Simulation summary

Calculations on YAu2In (P63/mmc) with r2SCAN yield a density of states within about 0.2 eV of the Fermi level of 0.456 states/eV per atom.